Calculated properties

## SnSr₂O₄ in Cmce, (110) surface plane, 10.4 Å thick
PBEsol results
surface energy: 1.22 J/m2

## In3Ga2P2As3 in Cm, (010) surface, 4.1 Å film
HSE06 results
calculated smallest direct gap: 2.490 eV

## Pb₃Sn₂STe₄ in Imm2
PBEsol0 results
median energy of the optical transitions: 2.841 eV

## Cu7Si in Immm
PBEsol results
volume: 11.4 Å³/atom

## TiSi₂ in P3₂12, point defect Sn_Ti, 1-in-9 replacement
vdW-DF-cx results
remark: doubtful: it includes the strain energy of another functional's geometry
substitution energy: 3.92 eV

## ZnCd₂S₂Te in P3m1, point defect In_Cd (site 4 of 4), dopant: In, 6.25%
r2SCAN results
remark: doubtful: the moment doesn't fit the electron count, so bands are partly filled on this k-mesh
net spin moment of the cell: 0.778 μB
largest spin moment on one atom: 0.154 μB

## Na₅H₄F in C2/m, (100) surface plane, 9.7 Å thick
MS-B86bl results
ionization energy: 3.85 eV

## Sc2TiNbGe2 in P-4m2
r2SCAN results
volume: 18.7 Å³/atom

## In₃AgTi₁₂ in P4/mmm
r2SCAN+SOC results
density of states within about 0.4 eV of the Fermi level: 1.250 states/eV per atom

## Ir₄ZrMg₃ in Im3̄m
PBEsol results
density of states within about 0.4 eV of the Fermi level: 0.363 states/eV per atom

## Y₄TeSe₂ in R3̄m
LDA results
remark: doubtful: it includes the strain energy of another functional's geometry
formation energy: -1.45 eV/atom

## MnCr₅Ta₆ in Immm, (001) surface plane, 13.0 Å thick
r2SCAN results
surface energy: 3.10 J/m2